Calculated properties

When a Ga atom (bonded to 4 O at 1.84 to 1.86 Å) (the higher in coupling of 2 such) in Ga2O3 (amorphous) (undefected host, quenched structure no. 7) is calculated with LAK on r²SCAN geometries (remark: such values missed their lab check; a learned potential made the glass), the ⁷¹Ga QCC (C_Q) is 11.2 MHz.